KBe3MnF9 (P-6c2): calculated and measured properties

Lattice constant a
- calculated, PBE+U: 6.761 Å
- measured: 6.661 Å (benitoite type, X-ray powder diffraction)

Lattice constant c
- calculated, PBE+U: 9.936 Å
- measured: 9.761 Å (benitoite type, X-ray powder diffraction)